trigonal LaSnSbO6 in P312, free holes
functional: r²SCAN + spin-orbit coupling
highest power factor over relaxation time (300 K): 25 ×10¹⁰ W/(m K² s)
highest power factor over relaxation time (600 K): 28 ×10¹⁰ W/(m K² s)
highest power factor over relaxation time (900 K): 26 ×10¹⁰ W/(m K² s)

BeCN2 in I-42d, holes
functional: HSE06 + spin-orbit coupling
highest power factor over relaxation time (300 K): 21 ×10¹⁰ W/(m K² s)
highest power factor over relaxation time (600 K): 46 ×10¹⁰ W/(m K² s)
highest power factor over relaxation time (900 K): 64 ×10¹⁰ W/(m K² s)

orthorhombic Y3AsO7 in Cmcm, conduction electrons
functional: r²SCAN + spin-orbit coupling
highest power factor over relaxation time (300 K): 3.4 ×10¹⁰ W/(m K² s)
highest power factor over relaxation time (600 K): 9.3 ×10¹⁰ W/(m K² s)
highest power factor over relaxation time (900 K): 17 ×10¹⁰ W/(m K² s)

laurionite-type Pb(OH)Br, free holes
functional: HSE06 + spin-orbit coupling
highest power factor over relaxation time (300 K): 14 ×10¹⁰ W/(m K² s)
highest power factor over relaxation time (600 K): 25 ×10¹⁰ W/(m K² s)
highest power factor over relaxation time (900 K): 31 ×10¹⁰ W/(m K² s)

Sn4TeSe2S in P2/m, holes
functional: HSE06 + spin-orbit coupling
highest power factor over relaxation time (with a coefficient of at least 100 microvolt per K, 600 K): 64 ×10¹⁰ W/(m K² s)

CuC4ONH7Cl in C2/m, electrons
functional: HSE06 + spin-orbit coupling
highest power factor over relaxation time (300 K): 7.9 ×10¹⁰ W/(m K² s)
highest power factor over relaxation time (600 K): 12 ×10¹⁰ W/(m K² s)
highest power factor over relaxation time (900 K): 12 ×10¹⁰ W/(m K² s)

orthorhombic BiInS3 in Pnma, free holes
functional: r²SCAN + spin-orbit coupling
highest power factor over relaxation time (300 K): 22 ×10¹⁰ W/(m K² s)
highest power factor over relaxation time (600 K): 38 ×10¹⁰ W/(m K² s)
highest power factor over relaxation time (900 K): 45 ×10¹⁰ W/(m K² s)

α-GeSe, free holes
functional: r²SCAN + spin-orbit coupling
remark: The undoped crystal's own electrons and holes change the coefficient by 10 μV/K or more up to 10¹⁸ per cm³ at 900 K, and the second set's often at heavier doping and lower temperature too. Those values hang on the gap, and on giving electrons and holes the same relaxation time. r2SCAN usually makes a gap too narrow. HSE06 gives these bands a gap of 1.34 eV
highest power factor over relaxation time (with a coefficient of at least 100 microvolt per K, 300 K): 11 ×10¹⁰ W/(m K² s)